Simulation summary

Calculations on a Si atom (in SiH3; bonded to 3 H, and to Au of the surface) of the adsorbed product of the step SiH4 → SiH3* + H* on bare (111)-oriented gold surface (areal coverage of 0.86 per square nanometer) with r2SCAN ΔSCF on r2SCAN+rVV10 geometries (remark: not checked against measurements; the real surface's full reconstruction is left out; the product may have lower forms) yield an E_B(Si 2p3/2) + Φ(adsorbate-free surface) − E_B(Si 2p3/2 of Si bonded to 4 H in gas-phase SiH4) of -2.66 eV, a silicon 2p3/2 chemical shift (initial-state part, relative to silicon bonded to 4 H in SiH4 vapour, after adding the work function of the surface without adsorbates) of 0.69 eV and a final-state (FS) term of the Si 2p3/2 CLS (ref. Si bound to 4 H in SiH4 gas, adsorbate-free surface WF added) of -3.35 eV. Calculations on a Si atom (bonded to 2 Si and 2 Ti of the surface) of reacted SiCl2 (split into Si (on Si and Ti) and 2 × Cl (on Ti)) on clean C54-TiSi2(001) slab (areal coverage of 0.64 per square nanometer) with r2SCAN ΔSCF on r2SCAN+rVV10 geometries (remark: not checked against measurements; the thin slab distorts; the surface is metastable, as it has a lower form; other products may be lower) yield an E_B(Si 2p3/2) + Φ(adsorbate-free surface) − E_B(Si 2p3/2 of Si bonded to 2 Cl in gas-phase SiCl2) of -7.25 eV, a silicon 2p3/2 chemical shift (initial-state part, relative to silicon bonded to 2 Cl in SiCl2 vapour, after adding the work function of the surface without adsorbates) of -3.28 eV and a final-state (FS) term of the Si 2p3/2 CLS (ref. Si bound to 2 Cl in SiCl2 gas, adsorbate-free surface WF added) of -3.97 eV. Calculations on a Si atom (bonded to 2 Cl, and to O and Ir of the surface) of intact adsorbed SiCl2 on Ir(111), with a quarter layer of O in fcc hollows (2×2) (coverage 0.98 per nm²) with RPBE ΔSCF on r2SCAN+rVV10 geometries (remark: not checked against measurements; a bond of the surface opens) yield an E_B(Si 2p3/2) + Φ(adsorbate-free surface) − E_B(Si 2p3/2 of Si bonded to 2 Cl in gas-phase SiCl2) of -2.94 eV. Calculations on a Si atom (bonded to 4 O, and to O of the surface) of intact adsorbed Si(OEt)4 on bare (001) surface of monoclinic HfO2 (areal coverage of 0.95 per square nanometer) with PBEsol ΔSCF on r2SCAN+rVV10 geometries (remark: not checked against measurements; the surface is metastable, as it has a lower form; partly dissociated, with a bond stretched by over 18%; at best metastable, as a reacted form is lower) yield a core-level Si 2p3/2 binding-energy shift (relative to Si bonded to 4 O in gaseous Si(OEt)4) of 0.51 eV. Calculations on a Si atom (bonded to 2 H and 2 Cl, and to N of the surface) of intact adsorbed SiH2Cl2 on bare cubic TaN(100), distorted (coverage 0.65 per nm²) with r2SCAN ΔSCF on r2SCAN+rVV10 geometries (remark: not checked against measurements; the thin slab distorts; the surface is metastable, as it has a lower form; the slab is probably too thin, so it may be 0.4 eV off; at best metastable, as a reacted form is lower) yield a work-function-corrected Si 2p3/2 BE shift (adsorbate-free surface Φ added) relative to Si coordinated by 2 H and 2 Cl in gas-phase SiH2Cl2 of -3.39 eV, a ΔE_B(Si 2p3/2), initial-state part (vs. Si bound to 2 H and 2 Cl in gas-phase SiH2Cl2, adsorbate-free surface WF added) of -0.77 eV and a final-state (screening) part of the Si 2p3/2 shift (relative to Si bonded to 2 H and 2 Cl in gaseous SiH2Cl2, after adding the adsorbate-free surface's work function) of -2.62 eV. With HSE06 ΔSCF on r2SCAN+rVV10 geometries, we obtain for a Si atom (bonded to 3 C and Cl) of intact adsorbed SiMe3Cl on bare alpha-Al2O3 (1-102) (areal coverage of 0.82 per square nanometer) (remark: not checked against measurements; at best metastable, as a reacted form is lower) a ΔBE(Si 2p3/2) vs. Si bonded to 3 C and 1 Cl in Me3SiCl(g) of 0.03 eV. Calculations on a Si atom (bonded to 2 C and 2 Cl) of intact adsorbed SiMe2Cl2 on bare NiSi (010) substrate (Pnma axes, b < a, c) (areal coverage of 0.89 per square nanometer) with RPBE ΔSCF on r2SCAN+rVV10 geometries (remark: not checked against measurements; the thin slab distorts; the surface is metastable, as it has a lower form; at best metastable, as a reacted form is lower) yield a core-level Si 2p3/2 binding-energy shift (relative to Si bonded to 2 C and 2 Cl in gaseous SiMe2Cl2, after adding the adsorbate-free surface's work function) of -0.91 eV. With PBEsol ΔSCF on r2SCAN+rVV10 geometries, we obtain for a Si atom (bonded to C and 3 Cl) of intact adsorbed SiMeCl3 on bare (0001)-oriented ruthenium surface (areal coverage of 0.99 per square nanometer) (remark: not checked against measurements; at best metastable, as a reacted form is lower) a core-level Si 2p3/2 binding-energy shift (relative to Si bonded to C and 3 Cl in gaseous SiMeCl3, after adding the adsorbate-free surface's work function) of -1.24 eV. With r2SCAN ΔSCF on r2SCAN+rVV10 geometries, we obtain for a Si atom (in SiH3; bonded to 3 H, and to 4 Cu of the surface; one of 2 alike) of reacted Si2H6 (split into 2 × SiH3 (on Cu)) on bare (100)-oriented copper surface (areal coverage of 0.99 per square nanometer) (remark: not checked against measurements; other products may be lower) a work-function-corrected Si 2p3/2 BE shift (adsorbate-free surface Φ added) relative to Si bonded to 3 H and Si in gas-phase Si2H6 of -2.02 eV, a Si 2p3/2 XPS shift, initial-state part (ref. Si bonded to 3 H and 1 Si in Si2H6 gas, Φ of adsorbate-free surface added) of 1.11 eV and a final-state part of ΔBE(Si 2p3/2) vs. Si bonded to 3 H and Si in Si2H6(g) (work function Φ of the adsorbate-free surface added) of -3.13 eV. Calculations on a Si atom (in SiH3; bonded to 3 H, and to O of the surface) of the adsorbed product of the step O-H* + SiH3(NiPr2) → O-SiH3* + HNiPr2 on silanol-terminated α-quartz SiO2(0001) slab (geminal SiOH: 9.7 nm⁻²) (areal coverage of 0.70 per square nanometer) with HSE06 ΔSCF on r2SCAN+rVV10 geometries (remark: not checked against measurements; the product may have lower forms) yield a Si 2p3/2 binding energy shift relative to Si bonded to 3 H and N in gas-phase SiH3(NiPr2) of 0.95 eV. With r2SCAN ΔSCF on r2SCAN+rVV10 geometries, we obtain for a Si atom (bonded to 2 H and 2 I) of intact adsorbed SiH2I2 on clean β-Si3N4(0001) surface (areal coverage of 0.67 per square nanometer) (remark: not checked against measurements; the surface is metastable, as it has a lower form; at best metastable, as a reacted form is lower) an E_B(Si 2p3/2) − E_B(Si 2p3/2, Si bonded to 2 H and 2 I in SiH2I2 gas) of -0.18 eV, an initial-state term of the Si 2p3/2 BE shift against Si with bonds to 2 H and 2 I in SiH2I2 vapour of 1.34 eV and a final-state contribution to the Si 2p3/2 core-level shift relative to Si bonded to 2 H and 2 I in gas-phase SiH2I2 of -1.52 eV. Calculations on a Si atom (in C3H9Si; bonded to 3 C, and to Si of the surface) of reacted SiMe3Cl (split into C3H9Si (on Si) and Cl (on Si)) on bare Si(111), with adatoms and rest atoms (2×2) (coverage 0.65 per nm²) with HSE06 ΔSCF on r2SCAN+rVV10 geometries (remark: not checked against measurements; the real surface's full reconstruction is left out; other products may be lower) yield a ΔBE(Si 2p3/2) vs. Si bonded to 3 C and 1 Cl in Me3SiCl(g) of -2.35 eV. With RPBE ΔSCF on r2SCAN+rVV10 geometries, we obtain for a Si atom (bonded to 3 H and N, and to 2 Mo of the surface) of intact adsorbed SiH3(NMe2) on bare (110)-oriented molybdenum surface (areal coverage of 0.89 per square nanometer) (remark: not checked against measurements; at best metastable, as a reacted form is lower) a core-level Si 2p3/2 binding-energy shift (relative to Si bonded to 3 H and N in gaseous SiH3(NMe2), after adding the adsorbate-free surface's work function) of -1.87 eV. Calculations on a Si atom (in SiH3; bonded to 3 H, and to O of the surface) of reacted Si2H6 (split into SiH3 (on Si) and H4OSi (with OH from the slab, with no bond to the surface)) on Si0.5Ge0.5(100) with Si–OH and Ge–H on every dimer, alternating sides along the dimer row (areal coverage of 0.82 per square nanometer) with r2SCAN ΔSCF on r2SCAN+rVV10 geometries (remark: not checked against measurements; one random arrangement of the alloy; other products may be lower) yield a Si 2p3/2 core-level shift with respect to Si bound to 3 H and another Si in gaseous Si2H6 of -0.05 eV, an initial-state Si 2p3/2 CLS vs. Si with 3 H and one Si as nearest neighbors in Si2H6 vapor of 0.57 eV and a Si 2p3/2 final-state shift vs. Si with 3 H and one Si as nearest neighbors in Si2H6 vapor of -0.62 eV. With PBEsol ΔSCF on r2SCAN+rVV10 geometries, we obtain for a Si atom (bonded to 4 Cl, and to 2 O of the surface) of intact adsorbed SiCl4 on AlN(10-10) with coadsorbed OH and H, one on each first-layer Al and N atom, respectively (areal coverage of 1.08 per square nanometer) (remark: not checked against measurements; the surface is metastable, as it has a lower form; at best metastable, as a reacted form is lower) a XPS chemical shift of Si 2p3/2 vs. Si bonded to 4 Cl in SiCl4(g) of -2.22 eV. Calculations on a Si atom (bonded to H and 3 N) of intact adsorbed SiH(NMe2)3 on clean GaAs(110) surface (areal coverage of 0.74 per square nanometer) with HSE06 ΔSCF on r2SCAN+rVV10 geometries (remark: not checked against measurements) yield a Si 2p3/2 core-level shift relative to Si bonded to H and 3 N in gas-phase SiH(NMe2)3 of 0.57 eV.